First-principles data

KBi2CdO6 [P-1]
functional: r²SCAN+rVV10
volume per atom: 18.6 Å3/atom

RbCrTi3O8 [P1]
functional: r²SCAN+rVV10
E_form: -3.05 eV per atom